Calculated properties

At the WC level, tetragonal copper nitroprusside (CuFeC₅N₆O) (+1.6% isotropic strain within the (110) plane) shows a maximum atom-resolved spin moment of 0.620 μB.